Computed values

Calculations on a (100) slab of tetragonal Al3GaCu2 [P-4m2, tetragonal] (CuGaAl termination above CuAl2 and, on the other side, CuAl2 termination above CuGaAl) with DFT-r2SCAN yield a mean surface energy of 1.36 J/m² and a mean tensile surface stress averaged over directions of 1.3 N/m.

With DFT-r2SCAN, we obtain for a (101) slab of tetragonal In4La3Ge [I4/mcm, tetragonal] (Ge termination above In and, on the other side, In termination above LaIn) a mean surface energy of 0.88 J/m² and a mean tensile surface stress averaged over directions of 0.0 N/m.

Calculations on the (0001) surface of AgTi3S6 [P-31c] (ending in Ag over 3 S and, on the other side, ending in 3 S over 3 Ti) with DFT-r2SCAN yield a mean surface energy of 0.37 J/m² and a mean tensile surface stress averaged over directions of -0.1 N/m.

With r²SCAN+U, we obtain for a (011) slab of orthorhombic CrNiNa2F7 [Imma, orthorhombic] (F (out of 3 F) termination above F and, on the other side, 2 F (out of 3 F) termination above F) a mean surface energy of 0.60 J/m², a filled surface states above valence top of 1.07 eV, an empty surface states below conduction bottom of 0.20 eV and a mean tensile surface stress averaged over directions of 0.8 N/m.

Calculations on a (001) slab of tetragonal Co2SrGe2 [I4/mmm, tetragonal] (Ge termination above 2 Co and, on the other side, Sr termination above Ge) with DFT-r2SCAN yield a mean surface energy of 1.13 J/m² and a mean tensile surface stress averaged over directions of 0.8 N/m.

With DFT-r2SCAN, we obtain for a (110) slab of triclinic TiAlCa2Si2O9F [P1, triclinic] (2 O termination above 2 O and Ca2AlTiSi2OF) a mean surface energy of 0.93 J/m², a filled surface states above valence top of 0.93 eV and a mean tensile surface stress averaged over directions of 2.1 N/m.

With DFT-r2SCAN, we obtain for a (001) slab of monoclinic Zn2MoO7Se [P21, monoclinic] (ZnO termination above O and, on the other side, OSe termination above 2 O) a mean surface energy of 0.50 J/m², a filled surface states above valence top of 0.30 eV, an empty surface states below conduction bottom of 0.28 eV and a mean tensile surface stress averaged over directions of -0.4 N/m.

With DFT-r2SCAN, we obtain for a (100) slab of CsCl-type TcV (V termination above Tc and, on the other side, Tc termination above V) a mean surface energy of 3.61 J/m² and a mean tensile surface stress averaged over directions of 2.1 N/m.

With DFT-r2SCAN, we obtain for the (11-20) surface of CaAl2O4 [P63] (ending in Ca6O6 over O and, on the other side, ending in O over 2 Al) a mean surface energy of 1.54 J/m², a filled surface states above valence top of 0.88 eV, an empty surface states below conduction bottom of 0.55 eV and a mean tensile surface stress averaged over directions of 0.5 N/m.

With r²SCAN+rVV10, we obtain for a (01-12) slab of rhombohedral Y8Si3AsTe4 [R-3m, rhombohedral] (2 Y termination above Si2Te2 and, on the other side, 2 Y termination above SiAsTe2) a mean surface energy of 0.82 J/m² and a mean tensile surface stress averaged over directions of 1.2 N/m.

Calculations on the (001) surface of Ag4Cu3F10 [I4/mmm] (ending in AgF over CuF2 and AgF and, on the other side, ending in CuF2 over Ag) with DFT-r2SCAN yield a mean surface energy of 0.50 J/m² and a mean tensile surface stress averaged over directions of 1.5 N/m.

With DFT-r2SCAN, we obtain for a (101) slab of tetragonal PdIr3Ba2Sb4 [P-4m2, tetragonal] (PdSb termination above IrSb and, on the other side, 2 Ba termination above IrSb) a mean surface energy of 0.87 J/m² and a mean tensile surface stress averaged over directions of 1.1 N/m.

Calculations on a (001) slab of monoclinic Ga2Cu2Se3S [C2, monoclinic] (Se termination above Ga and, on the other side, Cu termination above Se) with DFT-r2SCAN yield a mean surface energy of 0.49 J/m² and a mean tensile surface stress averaged over directions of 0.0 N/m.

With DFT-r2SCAN, we obtain for a (001) slab of orthorhombic Pd3Y4Si [Pmm2, orthorhombic] (Y termination above Si and, on the other side, Y termination above Pd, Pd, Y, Y and Pd) a mean surface energy of 0.96 J/m² and a mean tensile surface stress averaged over directions of 1.1 N/m.

Calculations on the (110) surface of Ni3In [Pm-3m] (ending in NiIn over 2 Ni and, on the other side, ending in 2 Ni over NiIn) with DFT-r2SCAN yield a mean surface energy of 1.83 J/m² and a mean tensile surface stress averaged over directions of 1.3 N/m.

With DFT-r2SCAN, we obtain for a (110) slab of melilite-type Be2LiNa2F7 (Na termination above 2 F and, on the other side, BeF termination above 2 F) a mean surface energy of 0.49 J/m², a filled surface states above valence top of 0.46 eV, an empty surface states below conduction bottom of 0.12 eV and a mean tensile surface stress averaged over directions of -0.2 N/m.

With DFT-r2SCAN, we obtain for the (100) surface of Mo9O26 [P2/c] (ending in MoO2 over O and MoO2 and, on the other side, ending in O over MoO2) a mean surface energy of 1.05 J/m² and a mean tensile surface stress averaged over directions of 0.0 N/m.

With DFT-r2SCAN, we obtain for a (10-11) slab of 33R-SiC [R3m, rhombohedral] (SiC termination above SiC and SiC) a mean surface energy of 3.56 J/m² and a mean tensile surface stress averaged over directions of -0.6 N/m. When SiC (hexagonal, P63mc) is measured, the mean surface energy is 3 J/m².

With r²SCAN+rVV10, we obtain for a (001) slab of orthorhombic MnSrBaSe3 [Pnma, orthorhombic] (Sr termination above Se and, on the other side, Mn termination above Se) a mean surface energy of 0.60 J/m² and a mean tensile surface stress averaged over directions of 0.5 N/m.

With DFT-r2SCAN, we obtain for a (021) slab of orthorhombic GaZr6C4 [Cmcm, orthorhombic] (Zr termination above C, C and ZrGa and, on the other side, Zr termination above C, Zr, ZrC, Zr, Zr and ZrC) a mean surface energy of 2.84 J/m² and a mean tensile surface stress averaged over directions of 0.3 N/m.

With DFT-r2SCAN, we obtain for a (001) slab of monoclinic Mo5Ta [C2/m, monoclinic] (Mo termination above Mo, Mo and Ta and, on the other side, Mo termination above Mo and Ta) a mean surface energy of 3.35 J/m² and a mean tensile surface stress averaged over directions of 2.6 N/m.

With DFT-r2SCAN, we obtain for a (11-21) slab of hexagonal Mn2Ge [P-62m, hexagonal] (MnGe termination above Mn and, on the other side, 2 Ge termination above 2 Mn) a mean surface energy of 1.26 J/m² and a mean tensile surface stress averaged over directions of 0.3 N/m.

Calculations on the (001) surface of LaNi3In6 [Pmmn] (ending in La over 2 In and, on the other side, ending in In over 2 In) with DFT-r2SCAN yield a mean surface energy of 1.02 J/m² and a mean tensile surface stress averaged over directions of 1.0 N/m.

With DFT-r2SCAN, we obtain for a (0001) slab of hexagonal Al3Sc [P63/mmc, hexagonal] (Al3Sc termination above Al3Sc) a mean surface energy of 1.35 J/m² and a mean tensile surface stress averaged over directions of 2.0 N/m.